Computed values

| formula | space group | system | theory | remark | result |
|---|---|---|---|---|---|
| intermetallic MnPd$_{2}$Al | I4/mmm | - | PET-OMat-S (machine-learned potential) | not the ground state | volume 14.7 Å³ per atom |
| orthorhombic SiSe2 | Ibam | +3% biaxial strain in the (100) plane | GLLB-SC | - | hole mass (harmonic mean over directions) 1.374 m_e |